Simulation summary

Calculations on CaPdO(AsO4) (P-1) with DFT-r2SCAN yield an electron density of states mass of 2.6 m_e, an effective density of conduction states at 300 K of 1e+20 per cm³, a distance to the next conduction band of its spin of 0.45 eV, a hole mass of 3.8 m_e, a hole density of states mass of 3.9 m_e and an effective density of valence states at 300 K of 1.9e+20 per cm³.